{"compound": "hexagonal TiB2", "space_group": "P6/mmm", "system": "N_i, additional low-energy N_i geometry, neighbours B ×2 and Ti ×3, nearest pristine-lattice B site at 1.61 Å", "method": "r2SCAN", "smallest ħω of the three localized N modes in a rigid host lattice [meV]": 85, "N vibrational energy ħω (middle of three modes, frozen host lattice) [meV]": 85, "highest vibrational mode energy ħω of N (host atoms fixed) [meV]": 92}